DFT results

amorphous InGaZnO₄ with an areal OH density of 6.9 groups/nm², reaction O-AlEt2* + H2O → O-AlEt(OH)* + C2H6 (co-reactant's ligand exchange; following O-H* + AlEt3 → O-AlEt2* + C2H6; the grafted Al is bonded to one O and one OH of the surface), 1.16 nm² surface cell
functional: r2SCAN+rVV10
remark: one patch of a glass that a learned potential made; the reference surface relaxed to a lower form
Al-O distance at the transition state (a bond that the reaction forms): 1.76 Å
H-O distance at the transition state (a bond that the reaction forms): 0.98 Å
H-C distance at the transition state (a bond that the reaction forms): 1.43 Å
O-H distance at the transition state (a bond that the reaction breaks, shorter of two): 1.22 Å
O-H distance at the transition state (a bond that the reaction breaks, longer of two): 1.92 Å
Al-C distance at the transition state (a bond that the reaction breaks): 2.13 Å